DFT results

r2SCAN+rVV10 run on C₁₂H₁₄Cl₂N₂Zn (space group C2/c, no. 15) finished: Bader partial charge averaged over N sites = -1.22 e, Bader partial charge averaged over H sites = 0.17 e, Bader partial charge averaged over Zn sites = 1.18 e, Bader partial charge averaged over C sites = 0.02 e, Bader partial charge averaged over Cl sites = -0.70 e